Computed values

Within r2SCAN+rVV10, P3̅m1 HfS₂ with V at 6.2×10²⁰ cm⁻³ on 4.17% of Hf sites (bulk van der Waals crystal, ordered neutral dopants, lattice fixed at undoped-host r2SCAN+rVV10 values, -3m site) (remark: not checked against measurements) is found to have a mean nearest-neighbour distance of vanadium of 2.431 angstrom, a V off-center displacement of 0.00 angstrom, a total magnetic moment per dopant of 1 μB and a mean radius R1 of the replaced atom's first coordination shell in the dopant-free host of 2.539 angstrom.